[a dielectric-dependent hybrid + SOC] PbTiO3/NaSbO3 heterostructure, (001) orientation, at the in-plane lattice constant of NdGaO3 (remark: this method failed a lab check: barrier for electrons): CBO (NaSbO3 − PbTiO3) = -0.911 eV